Computed values

HSE06 gives Sc3AlN4 (I4/mmm) a volume per atom of 10.7 A^3/atom.